[transition-state theory on rev-vdW-DF2//r2SCAN+rVV10] amorphous SiO2 surface with an OH density of 4.1 nm⁻², trimethylgallium adsorbed, cell footprint 1.45 nm² (remark: not checked against measurements; one patch of a glass that a learned potential made; the slab has a lower form): log10(k_des/s⁻¹) for molecular desorption at 150 °C = 12.5
[ωB97M-V/C-PCM//B3LYP-D4] H2F3⁻ attack on a GeH2(SiH3)-SiH3 cluster representing SiGe with Ge–Si bond rupture in aqueous medium, 1 M etchant, +3 explicit H2O, direct reaction, no adduct formed (remark: this method missed its lab check; the change with temperature is unreliable; ωB97M-V's barriers for Ge and SiGe are far above those from measured etch rates): log₁₀(k_TST/s⁻¹) per bond (80 °C, [etchant] = 1 M) = -15.2
[LAK + Landauer transport] FeB-type TiSi(010)–O–FeB-type TiSi(010) junction with 3.1 O atoms per nm², bottom-up layer sequence, 0° between close-packed rows (remark: the same calculation in r2SCAN missed its lab check on sharp joins of pure metals; an idealized interface; a lower structure may exist): specific resistance (resistance × area) = 2.36 fΩ m², average reflection probability R = 36.8 %, G/A (Landauer) = 0.1559 ×10¹⁵ S/m²
[HSE06] amorphous Al2O3 on amorphous InGaZn4O7, Al atom (bonded to 4 O at 1.70 to 1.80 Å; 1.8 Å from the defect's centre; 3.3 Å into the amorphous Al2O3 from the interface) at an O vacancy (charge +2; 5.1 Å into the amorphous Al2O3 from the interface) in a stack (remark: one small model of the interface; includes a wider rearrangement of the stack): ground-state intrinsic atomic orbital charge q_IAO of Al = 1.38 e
[transition-state theory on HSE06-D3(BJ)//r2SCAN+rVV10] a-Si3N4 with 4.3 NH2/nm² and 4.3 NH/nm², reaction [C5H7O2]* + Ru(PhEt)(Et-chd) → [C5H7O2]Ru(PhEt)* + Et-chd (Ru(PhEt)(Et-chd) = (1-ethyl-1,4-cyclohexadiene)(ethylbenzene)ruthenium) at a full inhibitor layer of acetylacetone (enol) (bound by Hacac + NH2* → C5H7O2* + NH3; 3.4 per nm²), 10 Pa gas pressure, 1.16 nm² cell (remark: not checked against measurements; crowded by its periodic images; from a constrained structure, not a true saddle; its edge-sharing tetrahedra may be unusually reactive; one patch of a glass that a learned potential made; the products lie above the transition state; the slab has a lower form; with estimated vibrations): Arrhenius activation energy of the surface reaction starting from the adsorbed state at 250 °C = 2.35 eV, log10 of the first-order rate constant for reaction of the adsorbed species, in s⁻¹, at 250 °C = -7.1
[PBE0-D4//rev-vdW-DF2] sublimation Ga2(C7H17N2O)2(Me)4(s) → Ga2(C7H17N2O)2(Me)4(g) (C7H17N2O has SMILES CN(C)CC([O-])CN(C)C), molecular crystal, space group P-1, 1 formula unit per primitive cell, hypothetical packing copied from the In analogue, an ordered model of a disordered crystal (remark: the same calculation in rev-vdW-DF2 missed its lab check on differences between like compounds): electronic energy change on sublimation (no vibrational terms) = 117.4 kJ/mol, estimated sublimation enthalpy ΔH_sub at 298 K (static ΔE_sub − 2RT) = 112.5 kJ/mol, D4 term of the sublimation energy excluding zero-point and thermal effects = 140.6 kJ/mol
[ωB97M-V//ωB97X-D3(BJ)] gas-phase dissociative electron attachment e⁻ + AlH2(NMe2) → AlH(NMe2) + H⁻ (remark: not checked against measurements): thermodynamic energy threshold E_thr at 0 K = 2.97 eV
[scalar-relativistic r2SCAN] an isolated pair of neutral Cl and Ni atoms, lowest electronic state found, classical scattering by the repulsive part of the potential, Cl striking Ni at rest, by laboratory energy (remark: not checked against measurements): nuclear stopping cross-section εn at an incident energy of 160 eV = 219 eV Å², nuclear stopping cross-section εn at an incident energy of 481 eV = 399 eV Å², nuclear stopping cross-section εn at an incident energy of 1604 eV = 713 eV Å², nuclear stopping cross-section εn at an incident energy of 4812 eV = 1010 eV Å²
[collision-limit rate theory on ωB97M-V//ωB97X-D3(BJ)] gas-phase protolysis Rh(Me-amd)(CO)2 + HI → RhI(CO)2 + HMe-amd, HMe-amd: N,N'-dimethylacetamidine, Me-amd: N,N'-dimethylacetamidinate (remark: this method missed its lab check on rates; no saddle was found, and the real rate may be far lower; the pair may be trapped as a complex): log10 of an upper limit on the rate constant (cm³ molecule⁻¹ s⁻¹) at 100 °C in the high-pressure limit = -9.9, log10 of an upper limit on the rate constant (cm³ molecule⁻¹ s⁻¹) at 200 °C in the high-pressure limit = -9.7, log10 of an upper limit on the rate constant (cm³ molecule⁻¹ s⁻¹) at 300 °C in the high-pressure limit = -9.6, log10 of an upper limit on the rate constant (cm³ molecule⁻¹ s⁻¹) at 400 °C in the high-pressure limit = -9.5
[RPBE//rev-vdW-DF2] the reaction MoO(N(CH3)2)* → MoO* + N(CH3)2* on Mo(321) (remark: this method puts whole depositions too far uphill): energy change of the surface reaction, each species adsorbed on its own = -0.71 eV
[ωB97M-V//ωB97X-D3(BJ)] gaseous PH(SiH3), name: hydrido(silyl)phosphorus: ΔE_relax (cation, neutral geometry → rearranged cation geometry) = -1.66 eV, change in anion energy upon geometry optimization from the neutral structure = -0.15 eV
[r2SCAN+rVV10//rev-vdW-DF2] (111) nickel monosilicide surface in Pnma, outer planes as cut: Si/Ni/Si2/Ni at depths of 0.0/0.2/0.4/0.6 Å, axes: 5.2 × 3.4 × 5.6 Å (remark: not checked against measurements): WF = 4.86 eV [measured: NiSi (Pnma): work function = 4.82 eV]
[ωB97M-V//ωB97X-D3(BJ)] unimolecular decomposition of the free WBr2 cation to Br + WBr⁺ (remark: not checked against measurements): dissociation energy at 0 K = 3.71 eV
[r2SCAN+rVV10//rev-vdW-DF2] *CHNH → *HCN + *H on the Al/Rh-terminated RhAl(110) facet (remark: the same calculation in rev-vdW-DF2 missed its lab check; further bonds break past the saddle): barrier height from the adsorbed reactant to the transition state = 1.63 eV
[r2SCAN+rVV10] amorphous Si2N2O slab bearing 1.7 NH2, 3.4 OH and 3.4 NH per square nanometer of surface, band of the symmetric N-H stretch of NH2 bonded to Si (2 modes per cell), cell covering 1.2 square nanometres (remark: such values missed their lab check in r2SCAN+rVV10; one small patch, and a learned potential made the glass): lowest harmonic normal-mode frequency within the band = 3506 cm^-1, harmonic wavenumber of the highest mode in the band = 3526 cm^-1, vibrational wavenumber (harmonic, probing field normal to the surface) = 3520 cm^-1, infrared absorption wavenumber (harmonic approx., in-plane field) = 3509 cm^-1
[r2SCAN with spin–orbit coupling + Boltzmann transport] Re2C in P63/mmc (remark: the same calculation in r2SCAN missed its lab check): phonon-limited electrical resistivity along a at 373 K = 15.2 μΩ·cm, ρph along the c axis at 373 K = 6.27 μΩ·cm, direction-averaged phonon-limited resistivity at 373 K = 10.3 μΩ·cm
[ωB97M-V//ωB97X-D3(BJ)] gas-phase DEA pathway from PtO(OH) to the fragment anion OH⁻ and its neutral counterpart PtO (remark: not checked against measurements): thermodynamic energy threshold E_thr at 0 K = 1.66 eV
[rev-vdW-DF2] TiNBr2 adsorbed on the N/Ti-terminated TiN(100) surface: minimum adsorbate–surface Ti–N distance = 2.00 Å, shortest bond between an Ti atom of the adsorbate and an Ti atom of the surface = 2.75 Å, minimum adsorbate–surface Br–Ti distance = 2.81 Å, minimum adsorbate–surface N–Ti distance = 1.89 Å, internal Ti-Br bond length of the adsorbate = 2.50 Å, internal Ti-N bond length of the adsorbate = 1.72 Å
[ωB97M-V without VV10//ωB97X-D3(BJ)] gaseous W(CO)4(NH3), name: amminetetracarbonyltungsten (remark: not checked against measurements): mean static electronic polarisability = 18.7 Å^3
[PBE0-D3(BJ)//ωB97X-D3(BJ)] the gas-phase dissociative ionization e⁻ + Se(NEtMe)(OH) → Se(NEtMe) + OH⁺ + 2 e⁻ (remark: not checked against measurements): thermodynamic energy threshold E_thr at 0 K = 15.44 eV
[HSE06] an adatom of Au on free-standing monolayer 1T-SnS2 (remark: such sites, shapes and spins missed their lab check): M_tot (spin only, q = -1) = 0.0 μB, nearest-neighbor distance of the Au atom (to S) in the -1 charge state = 2.31 Å, Δz of Au above the outermost atomic plane (q = -1) = 0.58 Å, Bader partial charge on the Au atom, cell charge -1 = 0.07 e
[ωB97X-D3(BJ)] gaseous ZrMeF2, name: difluoro(methyl)zirconium: zero-point energy EZP = 1.015 eV, lowest normal-mode frequency (harmonic) = 65 cm^-1, highest harmonic vibrational frequency = 3128 cm^-1
[r2SCAN] a-InGaZnO4 at a low density of 5.53 g/cm³, In atom (bonded to 6 O at 2.08 to 2.35 Å), quenched sample no. 3, free of defects (remark: such values missed their lab check, which had only other elements; a learned potential made the glass; the sign means little, as η is near 1): ¹¹⁵In C_Q = -128 MHz, ηQ = 0.98
[r2SCAN on r2SCAN+rVV10 geometries] paired Sc_Al and O_N substituents at the 180° DW on (10-10) in wz-AlN, zigzag-type inversion domain wall (IDB*), charge +1, defect occupying (0.333, 0.667, 0) and (0.667, 0.333, 0) of the non-polar reference cell, one per 93 Å² of wall (remark: not checked against measurements; uncorrected for its images' field, which can attract the wall): defect–wall interaction energy, with attraction counted as positive = 0.090 eV, absolute energy difference between the two domains = 0.000 eV